Simulation summary

formula	case	functional	remark	result
surface reaction NH3* + Cl* → NH2* + HCl* on D0₂₃-structured ZrAl3(110) terminated by Al	-	harmonic transition-state theory on optB88-vdW//rev-vdW-DF2	the same calculation in rev-vdW-DF2 missed its lab check on barriers	common logarithm of the rate constant of the forward reaction in s⁻¹ per site, at 200 °C and unit coverages -2.8; common logarithm of the rate constant of the forward reaction in s⁻¹ per site, at 300 °C and unit coverages -0.2; common logarithm of the rate constant of the forward reaction in s⁻¹ per site, at 400 °C and unit coverages 1.7; log10 kb (s⁻¹ per site, unit coverages) at 300 °C 6.9
SiHN(C(CH3)(NCH3))(CH3)* → Me-amd* + SiH* on the Co(0001) surface	Me-amd: N,N'-dimethylacetamidinate	harmonic transition-state theory on rev-vdW-DF2	this method missed its lab check on barriers	log10(kf/s⁻¹) at 200 °C 10.9; log10(kf/s⁻¹) at 300 °C 11.3; log10(kf/s⁻¹) at 400 °C 11.6; log10 kb (s⁻¹ per site, unit coverages) at 300 °C 10.1
reaction Rh(Me-amd)(CO)2* → Rh(Me-amd)(CO)* + CO* on Rh(111) precovered with 5.1 C2H5 per nm²	1.57 nm² cell, Me-amd: N,N'-dimethylacetamidinate	harmonic transition-state theory on RPBE//rev-vdW-DF2	a ligand is bound by another atom than usual; may be too fast, as any rise to the separated fragments isn't counted; the reactant is unbound in this method, so this means little	log10(kf/s⁻¹) at 200 °C 13.0; log10(kf/s⁻¹) at 300 °C 13.1; log10(kf/s⁻¹) at 400 °C 13.1
H2O(ads) → OH(ads) + H(ads) on chd-precovered (1.2 nm⁻²) Ru(10-15)	1.69 nm² cell, chd: 1,3-cyclohexadiene	harmonic transition-state theory on rev-vdW-DF2	this method missed its lab check on clean surfaces' barriers	log10(kf/s⁻¹) at 200 °C 8.3; log10(kf/s⁻¹) at 300 °C 9.0; log10(kf/s⁻¹) at 400 °C 9.6; log10 kb (s⁻¹ per site, unit coverages) at 300 °C 1.5
reaction Ir(EtCp)(chd)* → Ir(chd)* + (EtCp)* on Ir(211)	chd: 1,3-cyclohexadiene	harmonic transition-state theory on optB88-vdW//rev-vdW-DF2	the same calculation in rev-vdW-DF2 missed its lab check on barriers; an adsorbate's ring lies on the surface, and has nearly left its metal	log10(kf/s⁻¹) at 200 °C 12.0; log10(kf/s⁻¹) at 300 °C 12.1; log10(kf/s⁻¹) at 400 °C 12.3
reaction TiCpCl3* → TiCpCl2* + Cl* on Si-terminated C54-TiSi2(111) precovered with 13.9 H per nm²	surface cell area 1.36 nm²	harmonic transition-state theory on rev-vdW-DF2	this method missed its lab check on clean surfaces' barriers; the surface itself rearranges; may include a further rebuilding of the surface; may be too fast, as any rise to the separated fragments isn't counted	log10(kf/s⁻¹) at 200 °C 2.8; log10(kf/s⁻¹) at 300 °C 4.4; log10(kf/s⁻¹) at 400 °C 5.5; log10 of the reactive sticking coefficient at 300 °C, neglecting site blocking by the layer -8.3
the reaction AlCpI* → Al(Cp)* + I* on Al/Cu-terminated θ-CuAl2(101)	-	harmonic transition-state theory on rev-vdW-DF2	this method missed its lab check on barriers	log10(kf/s⁻¹) at 200 °C 10.8; log10(kf/s⁻¹) at 300 °C 11.1; log10(kf/s⁻¹) at 400 °C 11.4; log10 kb (s⁻¹ per site, unit coverages) at 300 °C 8.1
*Al(CH3CH(CH2)CH3)3Cl + *RuCl3 → *Al(CH3CH(CH2)CH3)2Cl + *Ru(CH3CH(CH2)CH3)Cl3 over RuAl(110) (Al/Ru-terminated)	-	harmonic transition-state theory on rev-vdW-DF2	this method missed its lab check on barriers	common logarithm of the rate constant of the forward reaction in s⁻¹ per site, at 200 °C and unit coverages 5.6; common logarithm of the rate constant of the forward reaction in s⁻¹ per site, at 300 °C and unit coverages 6.7; common logarithm of the rate constant of the forward reaction in s⁻¹ per site, at 400 °C and unit coverages 7.5; log10 kb (s⁻¹ per site, unit coverages) at 300 °C -7.9